Task: estimate the DFT-r2SCAN result for the (010) surface of Y3RhPd2In2Sn (space group Amm2) (13.2 Å film).
Answer: mean nearest-neighbour (NN) spacing 2.793 angstrom, vertical distance between the film's topmost and bottommost nuclei 11.45 angstrom and shortest interatomic distance d$_{min}$ 2.683 angstrom

Q: What does DFT-r2SCAN give for a (110)-oriented Pd$_{2}$AgGa surface (space group P4/mmm) (4.1 Å film)?
A: The mean nearest-neighbour (NN) spacing is 2.612 angstrom, the vertical distance between the film's topmost and bottommost nuclei is 2.357 angstrom and the shortest interatomic distance d$_{min}$ is 2.546 angstrom.

Q: What does DFT-HSE06 give for a (010)-oriented Pb$_{2}$CdS$_{2}$Se surface (space group P1) (4.2 Å film)?
A: The mean nearest-neighbour (NN) spacing is 2.655 angstrom, the vertical distance between the film's topmost and bottommost nuclei is 3.715 angstrom and the shortest interatomic distance d$_{min}$ is 2.538 angstrom.

Task: estimate the DFT-r2SCAN result for a (010)-oriented dichromium boride surface (space group Fddd) (7.3 Å film).
Answer: mean nearest-neighbour (NN) spacing 2.080 angstrom, vertical distance between the film's topmost and bottommost nuclei 6.300 angstrom and shortest interatomic distance d$_{min}$ 1.941 angstrom

Q: What does DFT-r2SCAN give for a (111)-oriented body-centered cubic sodium surface (19.3 Å film)?
A: The mean nearest-neighbour (NN) spacing is 3.583 angstrom, the vertical distance between the film's topmost and bottommost nuclei is 18.07 angstrom and the shortest interatomic distance d$_{min}$ is 3.561 angstrom.

Q: What does DFT-r2SCAN give for the (100) surface of LaCoGe3 (space group I4mm) (6.5 Å film)?
A: The mean nearest-neighbour (NN) spacing is 2.486 angstrom, the vertical distance between the film's topmost and bottommost nuclei is 4.474 angstrom and the shortest interatomic distance d$_{min}$ is 2.252 angstrom.

Q: What does DFT-PBEsol give for a (110)-oriented CrMnIrSi surface (space group F$\bar{4}$3m) (4.1 Å film)?
A: The mean nearest-neighbour (NN) spacing is 2.487 angstrom, the vertical distance between the film's topmost and bottommost nuclei is 2.912 angstrom and the shortest interatomic distance d$_{min}$ is 2.437 angstrom.

Task: estimate the DFT-r2SCAN result for a (010)-oriented Ti$_{5}$MoC$_{6}$ surface (space group C2/m) (13.7 Å film).
Answer: mean nearest-neighbour (NN) spacing 2.093 angstrom, vertical distance between the film's topmost and bottommost nuclei 12.16 angstrom and shortest interatomic distance d$_{min}$ 2.022 angstrom